First-principles data

HSE06 run on ordered LiTa0.25Nb0.75O3 in R3, No. 146, Nb on the Ta site (Nb(Ta)) (remark: further charges may be stable) finished: transition level (4+/3+) above E_v = 0.89 eV, transition level (4+/3+) below E_c = 4.22 eV, triple donor level (3+/2+) above E_v = 1.00 eV, triple donor level (3+/2+) below E_c = 4.11 eV, transition level (2+/0) above E_v = 1.03 eV, transition level (2+/0) below E_c = 4.09 eV
r2SCAN run on Sr2Fe2OSe2F2 in I4/mmm, (001) surface, ending in half a plane of Se over Fe2O, from the bulk band edges finished: ionization potential (IP) = 5.50 eV
r2SCAN run on Ni7Co2 in P-31m, No. 162, (10-11) surface plane, outermost layer CoNi2, subsurface 3 Ni finished: scalar surface stress ½ Tr f (positive if tensile) = 1.6 N/m
r2SCAN run on IrCuO4 in Cmmm, No. 65, (110) surface plane, outermost layer half a plane of Cu, subsurface O finished: electron work function = 5.56 eV
HSE06 run on wurtzite AlN in P63mc, Li on Al's site next to a vacancy of N finished: magnetic moment (q = +2) = 1 μ_B, magnetic moment (q = +1) = 0 μ_B, magnetic moment (q = 0) = 1 μ_B, magnetic moment (q = -1) = 0 μ_B, magnetic moment (q = -2) = 1 μ_B
r2SCAN+U run on FeK2P2O7 in P-42_1m, No. 113, (100) surface plane, outermost layer O, subsurface K finished: Fe magnetic moment (topmost sites, within atomic spheres) = 3.29 μ_B
r2SCAN+rVV10 run on Y4TeS2 in R-3m finished: net moment μ_net of the free-standing layer = 1.87 μB per formula unit, monolayer thickness between outermost atomic centers = 10.17 Å, monolayer strain on release from the crystal = -1.1 %, d_interlayer (bulk) = 13.07 Å, shortest distance between atoms in adjacent layers = 3.71 Å
r2SCAN with HSE06 band edges run on ordered Sr0.5Ca1.5Ge in Pmc2_1, No. 26, Ca self-interstitial (Ca(i)), at the chemical potential limit most favorable to the defect (remark: further charges may be stable) finished: formation energy (E_F = E_g/2) = 2.01 eV
r2SCAN run on orthorhombic LaInO3 in Pnma, In and La on each other's sites, charge: 0 finished: energy required to interchange two atoms on nearby lattice sites = 2.12 eV
r2SCAN run on MoBaO4 in C2/m, No. 12, (001) surface plane, outermost layer BaO2 (out of BaO3), subsurface 2 O and, on the other side, outermost layer O (out of BaO3), subsurface O finished: position of filled surface states above the valence band edge = 0.24 eV, average isotropic surface stress (positive = tensile) = 0.9 N/m
HSE06 run on α-BeO, F substituting for O (F(O)) (remark: some electrons of F_O(-3) may be the host's own) finished: transition level (1-/3-) above E_v = 8.91 eV, transition level (1-/3-) below E_c = 0.67 eV
HSE06 run on Li3PoO4H in P2_1/m, No. 11 finished: calculated bandgap in the monolayer limit = 4.86 eV
r2SCAN+U run on CrRb3F7 in P4/mbm, No. 127, (100) surface plane, outermost layer Rb, subsurface F finished: surface energy = 0.18 J m⁻²
r2SCAN+rVV10 run on Na2SiO2(OH)2·5H2O in P2_1, No. 4 finished: E_exf (unrelaxed layer) = 173.9 meV/Å^2, d_interlayer (bulk) = 5.87 Å, shortest distance between atoms in adjacent layers = 1.56 Å
r2SCAN run on SrAl2O7B2 in R-3c, No. 167, neutral O monovacancy (V(O)), 6a position, fractional coordinates 0, 0, 0.25, oxygen-rich environment finished: formation energy = 5.86 eV
r2SCAN+rVV10 run on ordered Mg0.75Hg0.25Te in P-43m, No. 215, (210) surface plane, outermost layer Hg (out of MgHg), subsurface half a plane of Te, half a plane of Mg and 2 Te, from the bulk band edges finished: electron affinity χ = 4.11 eV
HSE06 run on alpha-quartz SiO2, H interstitial next to a Si monovacancy (H(i)–V(Si)) (remark: v_Si–H_i(-1) may not be converged) finished: magnetic moment (q = -1) = 0 μ_B
r2SCAN with HSE06 band edges run on Sr3Al2P4 in C2/c, La on Sr's site, site 4e at 0 0.1 0.25 finished: number of unpaired electrons (q = +1) = 0.00, number of unpaired electrons (q = 0) = 1
r2SCAN with HSE06 band edges run on IrPTe in Pbca, No. 61, O substituting for P (O(P)) finished: donor level (1+/0) above E_v = 1.03 eV, donor level (1+/0) below E_c = 0.50 eV, acceptor level (0/1-) above E_v = 1.19 eV, acceptor level (0/1-) below E_c = 0.34 eV
r2SCAN run on Cs2HgF4 in I4/mmm, neutral Hg vacancy, Hg-rich finished: formation energy before relaxation = 5.89 eV
r2SCAN run on Ni4Mn in I4/m, No. 87, (110) surface plane, outermost layer Mn, subsurface Ni and, on the other side, outermost layer Ni, subsurface Ni, Ni and Ni finished: γ_avg = 2.38 J m⁻², average isotropic surface stress (positive = tensile) = 2.3 N/m
HSE06 run on Mn4NiO8 in C2/m, No. 12, (100) surface plane, outermost layer O, subsurface NiMn2O2, from the bulk band edges finished: electron affinity χ = 3.82 eV
r2SCAN+rVV10 with HSE06 band edges run on ordered Mg0.125Cd0.875Te in F-43m, No. 216, Cd monovacancy (V(Cd)), Wyckoff position 4b at (0.5, 0.5, 0.5) (remark: further charges may be stable) finished: double acceptor level (1-/2-) above E_v = 0.73 eV, double acceptor level (1-/2-) below E_c = 1.03 eV
r2SCAN+U run on SnMnF6 in R-3, No. 148, (0001) surface plane, outermost layer half a plane of Mn, subsurface 3 F finished: Mn magnetic moment (topmost sites, within atomic spheres) = 4.17 μ_B
r2SCAN+rVV10 run on B1 PbTe, (100) surface plane, outermost layer PbTe, subsurface PbTe, from the bulk band edges finished: ionization potential (IP) = 4.82 eV; vs observed: PbTe (Fm-3m): ionisation energy 4.9 eV (photoemission threshold)
r2SCAN run on Ni4LuB in P6/mmm, No. 191, Si in dilute solid solution (remark: it replaces Ni) finished: enthalpy of solution at saturation = -0.13 eV, change in volume on solute incorporation = 0.8 Å³ per solute atom
r2SCAN run on Co2FeGa in Fm-3m, (100) surface, ending in half a plane of FeGa over 2 Co finished: Fe magnetic moment (topmost sites, within atomic spheres) = 3.11 μ_B, Co magnetic moment (topmost sites, within atomic spheres) = 1.64 μ_B
r2SCAN run on BeFr2H4 in Pnma, No. 62, Be/Fr site exchange, charge: 0 (remark: ends as another defect, in which an exchanged atom lies far from the site that it was given) finished: energy required to interchange two atoms on nearby lattice sites = 3.62 eV
r2SCAN run on Ba2PdP2O8 in C2/m, No. 12, (11-1) surface plane, outermost layer O, subsurface P, O, O, O and Ba finished: surface energy = 0.79 J m⁻²
r2SCAN with HSE06 band edges run on MgHgSi2P4 in I-4, Hg vacancy (remark: further charges may be stable) finished: zero-phonon transition energy for electron capture by the q = -1 defect = 1.47 eV
r2SCAN run on ordered Hf0.5Zr0.5O2 in Pc, No. 7, Y substituting for Zr next to Y substituting for Hf (Y(Zr)–Y(Hf)), chemically ordered alloy (remark: the host may rearrange around Y_Hf–Y_Zr(+2); the host may rearrange around Y_Hf–Y_Zr(+1)) finished: double donor level (2+/1+) above E_v = -0.10 eV
r2SCAN+rVV10 run on C7H9BrCuN in C2/c, (110) surface, ending in half a plane of H over H (out of CH), CH (out of C2H), H, H, half a plane of C, C, C (out of C2H), C (out of CH), 3 H, C, half a plane of H and C finished: surface relaxation Δz of the outer H atoms (relative to the slab center, outward positive) = -0.10 Å